orthorhombic MgCrFe2B4 (Pmmm) by PBEsol → formation energy per atom -0.38 eV/atom
monoclinic Sr3AgZn (P21/m) by isotropic Eliashberg theory in r2SCAN → T_c (iso. Eliashberg, r2SCAN, incl. any SOC correction) 0.0 K
orthorhombic CaNbO3(120) surface (Pnma) by r2SCAN → E_vac − E_F 2.51 eV
tetragonal Fe3Ni2 (P4/mmm) by r2SCAN+rVV10 → mass per unit volume 8.45 g/cm^3, formation energy with respect to competing phases 19 meV/atom, cohesive energy 4.99 eV/atom, total density of states (TDOS) at E_F 0.65 per eV per atom
tetragonal MnCo8(211) surface (I4/mmm) by r2SCAN → E_vac − E_F 4.44 eV
orthorhombic La2HfO5 (Pnma) by Boltzmann equation in r2SCAN → fractional contribution of intermode tunnelling to κ_ph at T = 300 K from the phonon Boltzmann equation in r2SCAN 28.74 %, κ_L anisotropy (max/min) at 300 K from the r²SCAN phonon BTE 1.58, minimum over directions of the lattice thermal conductivity κ_l at 300 K from r2SCAN Boltzmann transport 1.41 W/mK, r2SCAN BTE mode-averaged phonon linewidth normalized by frequency at 300 K 6.89 %, directionally averaged lattice contribution to the thermal conductivity at 300 K (DFT, r2SCAN) 1.79 W/mK
orthorhombic ThTa2O7 (Imma) by r2SCAN+rVV10 → mass per unit volume 8.14 g/cm^3, formation energy with respect to competing phases 111 meV/atom, cohesive energy 7.67 eV/atom
tetragonal Zr5BN4 (I4/m) by r2SCAN → bulk modulus B 240 GPa
zinc-blende ZnS, wavelength: 193 by HSE06 with independent particles, at long wavelengths → zero-frequency refractive index n(0) from HSE06 bands in the IPA 2.23, HSE06 independent-particle birefringence in the long-wavelength limit 0.000 [measured: refractive index = 2.26 (infrared ATR material); ZnS (wurtzite, P63mc): size of the birefringence = 0.004 (single crystal, at 1400 nm)]
trigonal Mg4V2O9 (P-3c1) by Boltzmann equation in r2SCAN+U → coherence fraction κ_C/κ_L at 300 K (r2SCAN+U, BTE) 16.53 %, r2SCAN+U Boltzmann-transport phonon thermal conductivity anisotropy factor (highest/lowest direction) at T = 300 K 1.10, lattice thermal conductivity along the least conductive direction at 300 K (BTE, r2SCAN+U) 5.15 W/mK, mean phonon Γ/ω at 300 K (r2SCAN+U BTE) 2.60 %, average lattice thermal conductivity at 300 K (r2SCAN+U) 5.30 W/mK
monoclinic Mg3ZnGa3 (C2/m) by PBEsol → bulk modulus B 56 GPa
rhombohedral GST-124 (R3m) by r2SCAN+D4 → average volume per atom 31.5 Å3/atom
otavite (cadmium(II) carbonate) (R-3c) by optB86b-vdW → mass per unit volume 4.95 g/cm^3, formation energy with respect to competing phases -162 meV/atom [measured: density = 4.96 g/cm³]
rhombohedral ScSnO2 (R-3m) by r2SCAN → formation energy per atom -2.64 eV/atom
monoclinic GeW2O8(011) surface (P2/c) by r2SCAN → IP 9.16 eV
rhombohedral AlSiAs (R3m), temperature: 300 by HSE06 → c-axis κ_l at T = 300 K obtained by solving the BTE at the HSE06 level 42.90 W/mK